Computed values

[HSE06] gallium monoarsenide, point defect Ta_Ga, charge +1, spin 1/2, about D2d symmetry, nucleus: As with 4 Ga at 2.45 to 2.46 Å, 4.7 Å from the atom with the most spin, mean of 8 alike (remark: the isotropic part lacks core polarization; in a test radical the isotropic part was over 25% off the all-electron value): ⁷⁵As hyperfine principal component A1 (ordered by increasing magnitude) = 1.08 MHz, arsenic-75 hyperfine tensor eigenvalue with the middle absolute value = 1.47 MHz, largest-magnitude principal value of the ⁷⁵As hyperfine tensor = 2.96 MHz